We ran PBE+D3(BJ) on a two-dimensional crystal of triclinic ordered Sb2Se1.5Te1.5 (P-1, No. 2) (2 monolayers) and found that its cleavage energy is 0.4 J/m2.